Simulation summary

At the SevenNet-0 (machine-learned potential) level, the (001) face of monoclinic MnFeGaAs (space group P2₁) (4.7 Å film) shows a γ_surf of 0.77 J/m2.